DFT results

- AlGaP2Se4Te4 (P1, #1), +0.5% uniaxial deformation along [100]: DFT-PBEsol hole mass (harmonic mean over directions) 0.304 m_e, energy relative to the unstrained cell 0.095 meV/atom, uniaxial stress, positive in tension 0.235 GPa
- chlorogermane (Cmc2_1, #36), biaxially strained by +2% in the (001) plane, cell otherwise fixed: rVV10 (remark: doubtful) hole mass (harmonic mean over directions) 1.385 m_e
- O6Pb3W (Fm-3m, #225), under an applied pressure of 3 GPa: DFT-r2SCAN hole mass (harmonic mean over directions) 0.297 m_e
- Cs2K4I5Br (Amm2): DFT-PBEsol hole mass (harmonic mean over directions) 1.046 m_e
- N3NbSr2 (C2/c, #15), +1% biaxial strain parallel to (001): DFT-PBEsol hole mass (harmonic mean over directions) 1.845 m_e, energy relative to the unstrained cell 1.422 meV/atom, mean in-plane stress, positive in tension 1.429 GPa
- AuC6F5 (Cmcm, #63): DFT (LDA) (remark: doubtful) hole mass (harmonic mean over directions) 0.677 m_e
- C6H6In2F2O4 (P-1), at 2 GPa: rVV10 (remark: doubtful) hole mass (harmonic mean over directions) 2.222 m_e
- Hg2Pb3S8Zn3 (P3m1, #156): DFT-r2SCAN hole mass (harmonic mean over directions) 0.428 m_e